First-principles data

At the DFT (r2SCAN) level, Y2Hf3CN4 (R-3m) shows a volumetric mass density of 10.13 g/cm³, a signed distance to the hull of all other phases (positive above) of 0 meV atom⁻¹, an energy of cohesion of 7.26 eV atom⁻¹ and a DOS(EF) of 0.18 per eV per atom. At the DFT (r2SCAN) level, Sc2Hf3C4N (R-3m) shows a volumetric mass density of 9.25 g/cm³, an energy of cohesion of 7.39 eV atom⁻¹ and a DOS(EF) of 0.267 per eV per atom. According to r²SCAN+rVV10, Li3GaO3 (R-3) has a volumetric mass density of 3.83 g/cm³, a signed distance to the hull of all other phases (positive above) of 95 meV atom⁻¹ and an energy of cohesion of 4.41 eV atom⁻¹. At the r²SCAN+U level, cavoite (V3CaO7) shows a volumetric mass density of 3.53 g/cm³ and a signed distance to the hull of all other phases (positive above) of 1 meV atom⁻¹. According to DFT (r2SCAN), cubic Ti6Mg26O31 (Pm-3m, no. 221) (no spin) has a volumetric mass density of 3.92 g/cm³ and an energy of cohesion of 5.41 eV atom⁻¹. At the DFT (r2SCAN) level, Li3NbO4 (I-42m) shows a volumetric mass density of 3.26 g/cm³, a signed distance to the hull of all other phases (positive above) of 47 meV atom⁻¹ and an energy of cohesion of 5.40 eV atom⁻¹. At the DFT (r2SCAN) level, tetragonal Ti4GaGe3Te4 (P-42m, no. 111) shows a volumetric mass density of 7.01 g/cm³, a signed distance to the hull of all other phases (positive above) of 65 meV atom⁻¹, an energy of cohesion of 4.12 eV atom⁻¹ and a DOS(EF) of 0.37 per eV per atom. Experiment gives Mn3P2O8 (phase not stated) a density of 3.798 g/cm³ (X-ray cell). At the r²SCAN+U level, monoclinic Mn3P2O8 (P21/c, no. 14) shows a volumetric mass density of 3.75 g/cm³ and a signed distance to the hull of all other phases (positive above) of -24 meV atom⁻¹.